With PBEsol, we obtain for Ni<sub>3</sub>Si (trinickel silicide) (Pm-3m) (-2.4% uniaxial strain parallel to [110]) a ρ of 8.270 g/cc, a mean NN distance of 2.389 Å, a shortest Si nearest-neighbour distance of 2.389 Å, a longest Si–X distance (X = first-shell neighbor) of 2.452 Å and an average lateral strain of 0.657 %. As measured, unstrained Ni3Si (Cu3Au type, Pm-3m) has a density of 7.905 g/cm³.
Calculations on rock-salt SrTe (Fm-3m) with PBEsol yield a ρ of 4.957 g/cc, a mean NN distance of 3.304 Å, an a-axis lattice constant of 6.607 Å and a mean bond length between the Sr site and its 6 nearest neighbours of 3.304 Å. Measurements on it find a density of 4.83 g/cm³ (rock-salt) and a = 6.66 Å (cF8).